r²SCAN+rVV10 predicts that the (1 0 0) surface plane of orthorhombic Bi2Se3 (top layer Se, then Bi) has an outer atoms move out from slab middle (Se) of 0.12 Å.
DFT-r2SCAN gives the (1 1 -1) surface plane of BaCoN3 (C2/m, monoclinic) (top layer N, then N and N) an outer atoms move out from slab middle (N) of -0.29 Å.